Computed values

C₂H₁₀AlB₅N₂O₁₀ (space group No. 7) was studied in r²SCAN+rVV10, where its conduction-band effective mass equals 1.20 m_e. Co₂VSi (space group No. 123) was studied in r2SCAN meta-GGA, where its CIELAB lightness equals 79, its CIELAB a* (+ red, − green) equals -2, its b* value equals -2 and its metric chroma C*ab equals 3. Within r²SCAN+rVV10, Y2GeSe (space group R-3m) is found to have an average partial charge on yttrium by Bader partitioning of 1.76 e, an average partial charge on germanium by Bader partitioning of -2.04 e and an average partial charge on selenium by Bader partitioning of -1.47 e. YNi₃Ga₄ (space group No. 123) was studied in r2SCAN meta-GGA, where its average QTAIM atomic volume of Y equals 15.4 Å^3, its average QTAIM atomic volume of Ni equals 15.9 Å^3 and its average QTAIM atomic volume of Ga equals 15.4 Å^3.